r2SCAN on HSE06 geometries gives a substitutional oxygen impurity at the carbon site paired with a silicon vacancy in 3C-CSi (3C polytype, charge 0, spin 1, about C3v symmetry, nucleus: Si with 4 C at 1.83 to 1.91 Å, 1.83 Å from the atom with the most spin, mean of 6 alike) (remark: the isotropic part lacks core polarization) an A_iso(²⁹Si) of 10.6 MHz and an anisotropic ²⁹Si hyperfine constant b (A∥ = a + 2b) of -0.48 MHz.

DD-PBE0 predicts that one N atom replacing one O atom in amorphous Ga-Zn oxide (Ga:Zn atomic ratio 1:5) (site: O, original bonds: O–Ga 1.82 Å, O–Ga 1.84 Å, O–Zn 1.98 Å) (remark: a learned potential made the glass; not checked against measurements, and a related check on crystals missed; one site in one model) has a (−/+) CTL below the CBM of 2.28 eV and a (−/+) CTL above the VBM of 1.30 eV.

r2SCAN+rVV10 predicts that the reaction O-Zr(NMe2)3* + H → O-Zr(NMe2)2(NMeCH2)* + H2 (hydrogen abstraction by a radical; following O-H* + Zr(NMe2)4 → O-Zr(NMe2)3* + HNMe2; the grafted Zr is bonded to one O and one OH of the surface) on α-cristobalite SiO₂(101) terminated by 4.9 non-geminal single silanol groups per nm² (1.63 nm² supercell) (remark: not checked against measurements) has an adsorption energy of the reactant before it reacts (negative values mean binding) of -0.10 eV, a reaction energy after desorption of the gaseous product, relative to the separated reactants of -0.78 eV, an energy of reaction from isolated reactants to adsorbed products, before any product desorbs of -0.87 eV and an E_des of the gaseous product of 0.10 eV.

ωB97M-V without VV10//ωB97X-D3(BJ) gives gaseous AuMe(N2) (name: (dinitrogen)(methyl)gold) (remark: not checked against measurements) a mean static electronic polarisability of 9.23 Å3.